Calculated properties

the reaction HCOOH* → HCOO* + H* on Mo(110) precovered with 5.3 Br per nm² (1.12 nm² cell) was studied in harmonic transition-state theory on RPBE//rev-vdW-DF2 (remark: the layer rearranges into a higher form than its reference, and a lower one may exist; any barrier to entering the layer is left out), where its log10 of the reaction probability per collision from the gas (300 °C, if the layer doesn't block it) equals -6.7.